Within r2SCAN meta-GGA, vanadium substituting for Al in corundum (aluminium oxide) (defect charge of +2) (remark: such values missed their lab check, which had only other elements) is found to have an initial-state shift in Al 2p core-electron binding energy (ΔCEBE) from its perfect-crystal value, for a single atom 2.7 Å from the defect center of 0.86 eV, an initial-state Al 2p BE shift vs. the perfect crystal (avg. of 3 atoms, 2.9 Å from defect center) of 0.92 eV and an initial-state Al 2p BE shift vs. the perfect crystal (avg. of 2 atoms, 3.3 Å from defect center) of 0.85 eV.